First-principles data

compound  space group  case  method  result  measured
zinc-blende magnesium selenide  F-43m  (110) in-plane biaxial strain of +2%  HSE06+BSE  n at 589 nm including e–h interaction 2.466  unstrained MgSe (rock salt, Fm-3m): refractive index 2.44 (at 589 nm)
ordered PdIn0.5Al0.5  P4/mmm  -  HSE06  DOS within ~0.2 eV of EF 0.244 states/eV per atom; Hill-averaged shear modulus GH 49.43 GPa; E_Hill 132.8 GPa; single-crystal elastic constant C11 192.8 GPa; single-crystal elastic constant C12 121.1 GPa; single-crystal elastic constant C13 114.9 GPa  -